DFT results

Sr₂MnFeO₆ [No. 225] by PBE -> net magnetic moment 0.70 μB/atom
SrEu2Rh8B6 [Fmmm] by PBE+U -> net magnetic moment 0.82 μB/atom
Cd2Mn2O7 [Fd-3m] by WC -> net magnetic moment 0.36 μB/atom
IrCo₂ [No. 164], +2.4% uniaxial strain along [0001] by r2SCAN (remark: not the ground state) -> net magnetic moment 1.45 μB/atom